First-principles data

crystal & space group & theory & ε_∞ (r2SCAN) \\
\hline
orthorhombic Ba4Sb2O & Pcca & r²SCAN & 7.31 \\
orthorhombic Cd4SeS3 & Pmn21 & r²SCAN & 5.63 \\